GW (G₀W₀@r2SCAN) predicts that Sr2ZrGeO6 (#87) has a computed band gap of 6.71 eV.

r2SCAN+rVV10 gives RbKO (#189) a density of 3.77 g/cm³, an energy above competing phases of 16 meV/atom and a cohesive energy of 2.69 eV/atom.